r²SCAN+rVV10 run on pristine rhodium (111) substrate, surface Rh atom (bonded to 9 Rh, and to W of the adsorbate; 0.2 Å above the adsorbate-free surface's top heavy atom) beside the adsorbed product of the step WF5* → WF4* + F* (earlier: WF6 dissociates at its bond to F), θ = 1.01 nm⁻² (remark: the product may have lower forms) finished: shortest bond length Rh-Rh = 2.68 Å, longest bond length Rh-Rh = 2.82 Å, bond length Rh-W (to the adsorbate) = 2.25 Å